First-principles data

formula & case & functional & remark & ΔH_298 with respect to the isolated reactants [kJ/mol] \\
\hline
reactant complex (RC) for the ligand-exchange reaction MoH$_3$Cl + SiH$_4$ → MoH$_4$ + SiH$_3$Cl in the gas phase & triplet & ωB97M-V//ωB97X-D3(BJ) & not checked against measurements & -56.4 \\
pre-reactive complex for the oxidative addition reaction RhCl(CO)$_2$ + PH$_3$ → RhH(PH$_2$)Cl(CO)$_2$ in the gas phase & singlet & PBE0-D3(BJ)//ωB97X-D3(BJ) & not checked against measurements & -147.2 \\
reactant complex (RC) for the ligand-exchange reaction HfHCl$_3$ + BH$_3$ → HfH$_2$Cl$_2$ + BH$_2$Cl in the gas phase & singlet & ωB97M-V//ωB97X-D3(BJ) & not checked against measurements & -206.3 \\
product complex of the gas-phase ligand exchange Al(CH3)2Cl + Al(N(CH3)2)3 → Al(N(CH3)2)(CH3)2 + Al(N(CH3)2)2Cl & singlet & r2SCAN-D4//ωB97X-D3(BJ) & not checked against measurements & -242.9 \\
the product complex of the gas-phase ligand exchange Ta(CH3)3Cl2 + AlCl3 → Ta(CH3)2Cl3 + Al(CH3)Cl2 & singlet & r2SCAN-D4//ωB97X-D3(BJ) & not checked against measurements & -78.1 \\
product complex of the gas-phase reaction Al(CH3CH(CH3)O)(CH3)2 + SiCl(OSiH3)3 → Al(CH3CH(CH3)O)(CH3)Cl + Si(CH3)(OSiH3)3 & singlet; second reactant: a molecular model of a chloride; surface modeled: silica & ωB97M-V//ωB97X-D3(BJ) & not checked against measurements & -186.9 \\
reactant complex of the gas-phase ligand exchange Ir(CH2CHCHCH2)Cp + AlCl3 → Ir(CH2CHCHCH2)Cl + AlCpCl2 & singlet & ωB97M-V//ωB97X-D3(BJ) & not checked against measurements & -135.2 \\
reactant complex of the gas-phase protolysis Al(CH3CH(CH3)O)(CH3)2 + CH3C(O)OH → Al(CH3C(O)O)(CH3)2 + CH3CH(CH3)OH & singlet & ωB97M-V//ωB97X-D3(BJ) & not checked against measurements & -52.7 \\
the reactant complex of the gas-phase protolysis PtF6 + (CH3)3CNH2 → Pt((CH3)3CNH)F5 + HF & triplet & r2SCAN-D4//ωB97X-D3(BJ) & not checked against measurements; strong spin-orbit coupling is left out & -189.5 \\
intermediate of the gas-phase ligand exchange Sc(acac)3 + AlH3 → ScH(acac)2 + AlH2(acac) & singlet, with both the old and the new bonds, off the path; acac: acetylacetonate & r2SCAN-D4//ωB97X-D3(BJ) & not checked against measurements & -117.2 \\
the product complex of the gas-phase protolysis IrF6 + CH3CH2OH → Ir(CH3CH2O)F5 + HF & quartet & r2SCAN-D4//ωB97X-D3(BJ) & not checked against measurements; strong spin-orbit coupling is left out & -88.6 \\
the reactant complex of the gas-phase ligand exchange Ni(dmap)2 + AlH3 → NiH(dmap) + AlH2(dmap) & singlet; dmap: 1-dimethylamino-2-propoxide & PW6B95-D3(BJ)//ωB97X-D3(BJ) & not checked against measurements; spin-contaminated & -174.7 \\
the reactant complex of the gas-phase protolysis HfI4 + H2O2 → Hf(OOH)I3 + HI & singlet & PBE0-D3(BJ)//ωB97X-D3(BJ) & not checked against measurements & -54.7 \\
the reactant complex of the gas-phase protolysis Ti(OH)2I2 + H2O → Ti(OH)3I + HI & singlet & r2SCAN-D4//ωB97X-D3(BJ) & not checked against measurements & -42.4 \\
reactant complex of the gas-phase ligand exchange Sb(N(CH3)2)3 + BH3 → SbH(N(CH3)2)2 + BH2N(CH3)2 & singlet & PBE0-D3(BJ)//ωB97X-D3(BJ) & not checked against measurements & -163.6 \\
product complex of the gas-phase abstraction Ni(tmeda)Cl2 + O → Ni(CH3N(CH3)CH2CHN(CH3)CH3)Cl2 + OH & triplet; tmeda: tetramethylethylenediamine & PBE0-D3(BJ)//ωB97X-D3(BJ) & not checked against measurements & -282.2 \\
the reactant complex of the gas-phase ligand exchange RuF5 + SiCl4 → RuClF4 + SiCl3F & quartet & ωB97M-V//ωB97X-D3(BJ) & not checked against measurements & -66.0 \\
product complex of the gas-phase protolysis TaH2Cp2I + HI → TaHCp2I2 + H2 & singlet & r2SCAN-D4//ωB97X-D3(BJ) & not checked against measurements & -67.6 \\
reactant complex of the gas-phase ligand exchange NbH3Cp2 + AlCl3 → NbH2Cp2Cl + AlHCl2 & singlet & r2SCAN-D4//ωB97X-D3(BJ) & not checked against measurements & -125.3 \\
product complex of the gas-phase ligand exchange Cu(iPr-amd) + SiH2I2 → CuI + SiH2IN(C(CH3)(NCH(CH3)2))(CH(CH3)2) & singlet; iPr-amd: N,N'-diisopropylacetamidinate & ωB97M-V//ωB97X-D3(BJ) & not checked against measurements & -272.9 \\
product complex of the gas-phase protolysis Ru(acac)2(CO)2 + HCl → Ru(acac)Cl(CO)2 + Hacac & singlet; Hacac: acetylacetone (enol), acac: acetylacetonate & PW6B95-D3(BJ)//ωB97X-D3(BJ) & not checked against measurements & -42.0 \\
reactant complex of the gas-phase silylation Co(tmeda)Cl2 + SiHCl3 → Co(SiCl3)(tmeda)Cl + HCl & quartet; tmeda: tetramethylethylenediamine & PW6B95-D3(BJ)//ωB97X-D3(BJ) & not checked against measurements & -25.2 \\
post-reactive complex for Mo(CH$_3$)$_3$Cl$_2$ + Al(CH$_3$)$_3$ → Mo(CH$_3$)$_4$Cl + Al(CH$_3$)$_2$Cl (ligand exchange, gas phase) & doublet & PBE0-D3(BJ)//ωB97X-D3(BJ) & not checked against measurements & -94.5 \\
product complex of the gas-phase abstraction NbH3Cp2 + Cl → NbH2Cp2 + HCl & doublet & PBE0-D3(BJ)//ωB97X-D3(BJ) & not checked against measurements & -214.5 \\